compound, symmetry, case, functional, remark, result
HfO2, Pca21, "Mg on Hf's site, charge -1, spin 1/2, about C1 symmetry, nucleus: O with 3 Hf at 2.02 to 2.21 Å, 2.6 Å from the atom with the most spin", PBEsol on HSE06 geometries, this charge is never the stable one; the electron may be partly the host's own, ¹⁷O isotropic hyperfine coupling constant -8.60 MHz; uniaxial hyperfine constant b of the oxygen-17 nucleus (A∥ = a + 2b) -16.8 MHz; e²qQ/h for ¹⁷O 1.79 MHz; local spin population from Voronoi analysis 0.106 electrons
theta-Al2O3, C2/m, "Ga on Al's site next to a vacancy of O, charge +1, spin 1/2, on the Al site with 4 O at a mean 1.77 Å and the O site with 3 Al at a mean 1.83 Å, about Cs symmetry, nucleus: O with 3 Al at 1.76 to 1.83 Å, 3.34 Å from the atom with the most spin, mean of 2 alike", r²SCAN on HSE06 geometries, this charge is never the stable one; in a test radical the isotropic part was over 25% off the all-electron value, ¹⁷O isotropic hyperfine coupling constant -11.4 MHz; uniaxial hyperfine constant b of the oxygen-17 nucleus (A∥ = a + 2b) -2.80 MHz
m-ZrO2, -, "N-N pair (N_O–N_O), charge +2, spin 1, on the O site with 3 Zr at a mean 2.09 Å and the O site with 3 Zr at a mean 2.09 Å, about C1 symmetry, nucleus: O with 3 Zr at 2.04 to 2.14 Å, 3.29 Å from the atom with the most spin", r²SCAN on HSE06 geometries, the ground state is unsure; in a test radical the isotropic part was over 25% off the all-electron value, ¹⁷O isotropic hyperfine coupling constant -4.22 MHz; uniaxial hyperfine constant b of the oxygen-17 nucleus (A∥ = a + 2b) -2.15 MHz